When Ta2MnFe3 (P6_3/mmc, hexagonal) is calculated with DFT (r2SCAN), the states at the Fermi level per eV per atom of its element (Ta 5d) is 0.76, the states at the Fermi level per eV per atom of its element (Mn 3d) is 0.77 and the states at the Fermi level per eV per atom of its element (Fe 3d) is 0.57. When K2MgRuH6 (P-3m1, trigonal) is calculated with r2SCAN shifted to the HSE06 gap, the refractive index at 589 nm (across c) is 1.76 and the refractive index at 589 nm (along c) is 1.91. When CuInVO5 (P21/c) is calculated with DFT (r2SCAN), the distance to the next valence band of its spin is 0.01 eV. We ran DFT (r2SCAN) on Sc4IrCu2Al (R-3m, rhombohedral) and found that its plasma frequency is 3.54 eV, its rms Fermi velocity is 3.89 ×10⁵ m/s, its resistivity times mean free path is 16.1 ×10⁻¹⁶ Ω m², its lowest plasma frequency is 3.04 eV, its highest plasma frequency is 3.76 eV and its resistivity times mean free path along best axis is 14.4 ×10⁻¹⁶ Ω m². When Pb4Te2SeS (P2/m, monoclinic) is calculated with r2SCAN+SOC, the valence spin splitting is 0.00 meV, the valence spin splitting coefficient α is 0.00 eV Å, the conduction spin splitting is 0.00 meV and the conduction spin splitting coefficient α is 0.00 eV Å. We ran DFT (r2SCAN) on Ba3ZnOs2O9 (P6_3/mmc, hexagonal) and found that its nearest neighbours (Os–O) is 1.92 Å, its nearest neighbours (Zn–O) is 2.11 Å and its nearest neighbours (Ba–O) is 2.89 Å. When Ca2AgGa7 (P4mm, tetragonal) is calculated with DFT (r2SCAN), the interband ε2 (3 eV) is 20 and the interband ε2 (5 eV) is 5.4. When Ba2ErCl7 (P2_1/c, monoclinic) is calculated with hybrid DFT (HSE06) (remark: 4f levels left out), the calculated least direct gap is 6.39 eV. When FeNi4Pt4 (I4/mmm, tetragonal) is calculated with DFT (r2SCAN), the magnetisation is 0.81 T and the spin polarisation at Fermi level is -48 %. We ran r2SCAN+rVV10 on Cs2KPb2Cl7 (I4/mmm, tetragonal) and found that its energy above hull is 73 meV/atom, its cohesive energy is 3.33 eV/atom, its density is 3.68 g/cm³ and its formation energy with spin-orbit coupling is -1.790 eV/atom. When ScZr4N5 (I4/m) is calculated with DFT (r2SCAN), the mean Bader charge (Sc) is 1.78 e, the mean Bader charge (Zr) is 2.01 e and the mean Bader charge (N) is -1.96 e. We ran DFT (r2SCAN) on La3Ni2Cu9 (Immm) and found that its nearest neighbours (Cu–Cu) is 2.44 Å, its nearest neighbours (Ni–Cu) is 2.50 Å, its nearest neighbours (La–Cu) is 2.88 Å and its nearest neighbours (La–Ni) is 2.93 Å. We ran r2SCAN+rVV10 on SrCuInTe3 (P21/m) and found that its nearest neighbours (Cu–Te) is 2.58 Å, its nearest neighbours (In–Te) is 2.88 Å and its nearest neighbours (Sr–Te) is 3.34 Å. When V2PtGa (P4/mmm, tetragonal) is calculated with DFT (r2SCAN), the calculated band gap with spin-orbit coupling is 0.00 eV. When Ca6N3H2I (P-3m1, trigonal) is calculated with DFT (r2SCAN), the field gradient Vzz (H) is 0.008 ×10²¹ V/m², the field gradient's asymmetry (H) is 0.00, the quadrupole coupling size (H) is 0.0006 MHz, the highest NQR line (H) is 0.0004 MHz, the field gradient Vzz (I) is 30.1 ×10²¹ V/m² and the field gradient's asymmetry (I) is 0.00. When Sr4AgAuN2 (Amm2) is calculated with DFT (r2SCAN), the shear modulus is 25.3 GPa, the Young's modulus is 64.6 GPa, the Poisson ratio is 0.27, the density is 5.96 g/cm³, the hydrostatic bulk modulus is 47.7 GPa and the universal anisotropy index is 0.11.